With DFT (PBE), we obtain for a two-dimensional crystal of As₂STe₂ a CBM effective mass of 0.09 m0. Calculations on otavite (CdCO₃) (R-3c) with GLLB-SC yield a mh* (harmonic average over directions) of 1.808 m0. Calculations on HfSnO₄ (P-4m2) (under 10 GPa) with DFT (PBEsol) yield an average volume per atom of 10.7 Å³ per atom. Calculations on MgZn₅S₄Te₂ (P3m1) (+4.5% (0001) biaxial strain) with DFT (PBEsol) yield a calculated energy gap of 0.41 eV.